Simulation summary

When orthorhombic TaFeP (Pnma) is calculated with r2SCAN, the average volume of tantalum atoms by Bader partitioning is 12.6 Å³, the average volume of iron atoms by Bader partitioning is 10.3 Å³ and the average volume of phosphorus atoms by Bader partitioning is 14.4 Å³.
We ran r2SCAN on monoclinic Na3MnV2Se6 (C2/m) and found that its average volume of sodium atoms by Bader partitioning is 9.3 Å³, its average volume of manganese atoms by Bader partitioning is 11.1 Å³, its average volume of vanadium atoms by Bader partitioning is 11.1 Å³ and its average volume of selenium atoms by Bader partitioning is 31.8 Å³.
When Cs3Ce2BiTe6 (C2/m) is calculated with r²SCAN+rVV10, the average volume of cesium atoms by Bader partitioning is 40.9 Å³, the average volume of cerium atoms by Bader partitioning is 23.3 Å³, the average volume of bismuth atoms by Bader partitioning is 27.1 Å³ and the average volume of tellurium atoms by Bader partitioning is 50.3 Å³.
We ran r²SCAN+rVV10 on monoclinic InSn2GeTe4 (P2/m) and found that its average volume of indium atoms by Bader partitioning is 22.8 Å³, its average volume of tin atoms by Bader partitioning is 25.2 Å³, its average volume of germanium atoms by Bader partitioning is 21.2 Å³ and its average volume of tellurium atoms by Bader partitioning is 35.7 Å³.
We ran r2SCAN on orthorhombic AgNiSbS3 (P2_12_12_1) and found that its average volume of silver atoms by Bader partitioning is 20.6 Å³, its average volume of nickel atoms by Bader partitioning is 13.4 Å³, its average volume of antimony atoms by Bader partitioning is 24.7 Å³ and its average volume of sulfur atoms by Bader partitioning is 23.0 Å³.
When hexagonal YbCuSi (P6_3/mmc) is calculated with r2SCAN, the average volume of ytterbium atoms by Bader partitioning is 15.7 Å³, the average volume of copper atoms by Bader partitioning is 17.4 Å³ and the average volume of silicon atoms by Bader partitioning is 22.7 Å³.
We ran r2SCAN on rhombohedral Zr6RhIn (R-3) and found that its average volume of zirconium atoms by Bader partitioning is 19.2 Å³, its average volume of rhodium atoms by Bader partitioning is 28.6 Å³ and its average volume of indium atoms by Bader partitioning is 28.0 Å³.
When triclinic Co2Mn3Sn(PO4)6 (P1) is calculated with r²SCAN+U, the average volume of cobalt atoms by Bader partitioning is 10.9 Å³, the average volume of manganese atoms by Bader partitioning is 7.3 Å³, the average volume of tin atoms by Bader partitioning is 9.6 Å³, the average volume of phosphorus atoms by Bader partitioning is 2.8 Å³ and the average volume of oxygen atoms by Bader partitioning is 14.9 Å³.
When tetragonal Ba2Bi4Sb (I4/mmm) is calculated with r²SCAN+rVV10, the average volume of barium atoms by Bader partitioning is 28.6 Å³, the average volume of bismuth atoms by Bader partitioning is 40.6 Å³ and the average volume of antimony atoms by Bader partitioning is 34.9 Å³.
We ran r²SCAN+rVV10 on C22H16Cl4CuS18 (P-1) and found that its average volume of copper atoms by Bader partitioning is 13.1 Å³, its average volume of carbon atoms by Bader partitioning is 10.4 Å³, its average volume of hydrogen atoms by Bader partitioning is 5.7 Å³, its average volume of sulfur atoms by Bader partitioning is 24.0 Å³ and its average volume of chlorine atoms by Bader partitioning is 30.4 Å³.
When BaCaGa (C2/m) is calculated with r2SCAN, the average volume of barium atoms by Bader partitioning is 36.6 Å³, the average volume of calcium atoms by Bader partitioning is 23.4 Å³ and the average volume of gallium atoms by Bader partitioning is 48.2 Å³.
When orthorhombic NdNi4Si (Cmmm) is calculated with r2SCAN, the average volume of neodymium atoms by Bader partitioning is 17.4 Å³, the average volume of nickel atoms by Bader partitioning is 13.0 Å³ and the average volume of silicon atoms by Bader partitioning is 13.6 Å³.